formula  symmetry  system  method  remark  result
rutile titanium dioxide  P42/mnm  point defect Ru_Ti, charge +3, spin 1/2, about Cs symmetry, nucleus: Ti with 6 O at 1.88 to 2.14 Å, 3.68 Å from the atom with the most spin, mean of 4 alike  HSE06  -  Voronoi atomic spin population ρ 0.003 electrons; p-projected spin magnetization within the atom's PAW sphere 0.001 electrons; atomic d spin population ρ_d (PAW sphere) 0.002 electrons
zircon-type hafnium silicate  -  F_O–Y_Hf, charge +1, spin 1/2, about Cs symmetry, nucleus: F with 1 Si at 1.66 Å, 1 Y at 2.30 Å and 1 Hf at 2.51 Å, part of the defect, 4.33 Å from the atom with the most spin  r²SCAN on HSE06 geometries  in a test radical the isotropic part was over 25% off the all-electron value  isotropic ¹⁹F hyperfine coupling constant -0.94 MHz; anisotropic ¹⁹F hyperfine constant b (A∥ = a + 2b) 0.56 MHz
β-Si3N4(0001) covered with NH2 (6.0 nm⁻²) and NH (6.0 nm⁻²)  -  loss peak (mostly the N-H stretch of weakly hydrogen-bonded NH bonded to two Si) in the infrared difference spectrum (after less before, reacting groups only, field normal to the surface, 20 cm-1 line width) of the step N-H* + Ru(EtCp)(dmpd) → N-Ru(EtCp)* + Hdmpd (dmpd = 2,4-dimethylpentadienyl), 1.5 nm² cell  r²SCAN+rVV10  such values missed their lab check in r2SCAN+rVV10; the product may have lower forms  harmonic frequency 3391 cm-1
polar orthorhombic (Pca21) HfO2 with Y on 9.38% of the cation sites and V on 9.38% of the cation sites  -  stress-free, one quasi-random Hf26Y3V3O64 cell  r²SCAN+rVV10  -  volume per cation 33.70 Å^3; mean displacement of the anions along the polar axis from the cubic fluorite positions 0.206 Å
diamond cubic Si  Fd-3m  B on Si's site next to interstitial Ni, charge 0, spin 1/2, about Cs symmetry, nucleus: Si with 4 Si at 2.36 to 2.44 Å and 1 Ni at 2.44 Å, 2.44 Å from the atom with the most spin, mean of 2 alike  PBEsol on HSE06 geometries  another electronic state than HSE06's; the isotropic part lacks core polarization  A_iso(²⁹Si) -3.50 MHz; anisotropic HF interaction constant b for ²⁹Si (defined by A∥ = a + 2b) -3.18 MHz
a Ga dangling bond (backed by three N) with added Br near the interface of Si3N4 on the polar faces of GaN  -  0.6 Å into the GaN from interface 1, the Ga face, (0001), of GaN against Si3N4  r2SCAN  one site in one model; the site was built around H, so may be tight; a lower structure may be missing; the passivant also bonds to other atoms; not checked against measurements  reaction energy ΔE of passivation by atom exchange with Br2 molecules, for a Fermi level in the middle of the GaN band gap (ΔE < 0 if exothermic) -0.23 eV; ΔE_pass for HBr → 1/2 H2 passivation (exothermic < 0), E_F at midgap of GaN 0.31 eV
(110) face of GaAs with no preadsorbed species  -  etch step *AsH2 + *AsH → *As + AsH3(g) (AsH3 forming from AsH2 and a neighbouring AsH; once the site has reacted with 3 HCl), 1.35 nm² cell  HSE06-D3(BJ)//r²SCAN+rVV10  not checked against measurements; the initial surface may have a lower form; the product's form varies between like surfaces  net energy change of the reaction ending in isolated products 2.23 eV; E(adsorbed products) − E(reactants), before desorption 1.16 eV
Ta(CH3)(NH3)Cl2* → Ta(CH3)(NH2)Cl2* + H* on the N-terminated ε-TaN(10-11) surface  -  -  harmonic transition-state theory on r²SCAN+rVV10//rev-vdW-DF2  the same calculation in rev-vdW-DF2 missed its lab check on barriers  log10 of the forward rate coefficient in s⁻¹ at 200 °C 4.6; log10 of the forward rate coefficient in s⁻¹ at 300 °C 6.1; log10 of the forward rate coefficient in s⁻¹ at 400 °C 7.2
OH-terminated α-Al2O3(0001) with 15.3 bridging OH nm⁻²  -  band of the O-H stretch of weakly hydrogen-bonded OH bonded to two Al (2 modes per cell) at the reacting site before the step O-H* + (O)2MoF4* → (O)3MoF3* + HF (earlier: MoF6 binds at O-H and loses F as HF, then the grafted group loses F as HF to another O-H), 1.4 nm² cell  r²SCAN+rVV10  such values missed their lab check in r2SCAN+rVV10; rough for a hydrogen-bonded group  anharmonic wavenumber estimated from a Morse potential 3609 cm-1
otherwise H-terminated Si(110)  -  reaction F* + H* → HF(g) (recombinative desorption) at two top atoms that face each other across a trough (Si-F and Ge-H), 1.25 nm² cell  HSE06-D3(BJ)//r²SCAN+rVV10  r2SCAN+rVV10 missed its lab check on barriers; the saddle may be that of another motion  activation energy barrier (E_a) 2.78 eV; activation energy of the reverse reaction starting from the adsorbed products 0.00 eV; overall activation energy, largest rise from any state to a later one, with desorption included 2.90 eV
gas-phase formation of Si(OH)4 and HBr from SiBr(OH)3 and H2O by protonolysis  -  -  transition-state theory with Eckart tunneling on CCSD(T)//ωB97X-D3(BJ)  the same calculation in ωB97M-V missed its lab check on rates; its basis overbinds saddles with such heavy atoms, so the barrier is probably too low  log₁₀ of the rate coefficient in cm³ molecule⁻¹ s⁻¹ at 100 °C in the high-pressure limit -22.0; log₁₀ of the rate coefficient in cm³ molecule⁻¹ s⁻¹ at 200 °C in the high-pressure limit -20.4; log₁₀ of the rate coefficient in cm³ molecule⁻¹ s⁻¹ at 300 °C in the high-pressure limit -19.3; log₁₀ of the rate coefficient in cm³ molecule⁻¹ s⁻¹ at 400 °C in the high-pressure limit -18.5
amorphous InGaO_x (In/Ga = 1/2)  -  O atom (neighbours Ga at 1.91 Å (which has 4 O), Ga at 1.95 Å (4 O), In at 2.15 Å (5 O); 1.7 Å from the defect) at an O vacancy (charge +2; the missing O was bonded to 1 In and 2 Ga; nearest metals Ga at 1.8 Å, In at 2.1 Å, Ga at 2.6 Å, Ga at 3.2 Å and In at 3.3 Å)  r2SCAN  such values missed their lab check; a learned potential made the glass; includes a lasting rearrangement of the glass  ¹⁷O QCC (C_Q) 6.09 MHz; EFG tensor asymmetry 0.60
V segregated at the Σ9 (114)[1-10] symmetric tilt grain boundary in bcc Mo  -  one solute atom per 0.84 nm²  r2SCAN  only its sign was checked against measurements  Rice-Wang ΔW_sep per solute, no solute migration to a better surface site after cleavage (< 0 embrittling) 0.19 eV; W_sep(segregated) − W_sep(clean), as-cleaved solute position 0.04 J/m2
amorphous InZnO_x (In/Zn = 1/5)  -  Zn atom (neighbours O at 1.94, 1.96, 1.99 and 2.07 Å; nearest metal Zn at 2.76 Å; 2.83 Å from the defect) at interstitial H (charge +1; as a hydroxyl; nearest metals In at 2.5 Å, Zn at 2.5 Å, Zn at 2.6 Å, Zn at 2.8 Å and Zn at 2.8 Å)  r²SCAN ΔSCF  not checked against measurements; a learned potential made the glass; includes a lasting rearrangement of the glass; without the cell's charged background, about 0.2 eV higher per unit of positive charge  Zn 2p chemical shift in binding energy, referenced to the average of all Zn sites in the defect-free film 0.03 eV
amorphous InGaZnO4 of low density (4.75 g/cm³)  -  O atom (bonded to 2 In and 1 Ga; 2.32 Å from the defect) at interstitial H (charge +1; as a hydroxyl; nearest metals Ga at 2.4 Å, Zn at 2.6 Å, In at 2.7 Å, Ga at 3.2 Å and Zn at 3.3 Å)  HSE06 on r²SCAN geometries  such values missed their lab check; a learned potential made the glass; includes a lasting rearrangement of the glass  ¹⁷O QCC (C_Q) 4.38 MHz
amorphous indium gallium zinc oxide with an atomic ratio of In:Ga:Zn = 1:3:2  -  O atom (bonded to 1 Ga and 2 Zn; 3.50 Å from the defect) at an O vacancy (charge 0; the missing O was bonded to 2 Ga and 1 Zn; nearest metals Ga at 1.5 Å, Ga at 1.6 Å, Zn at 1.9 Å, Ga at 3.5 Å and Zn at 3.5 Å)  LAK on r²SCAN geometries  such values missed their lab check; a learned potential made the glass  ¹⁷O QCC (C_Q) 3.93 MHz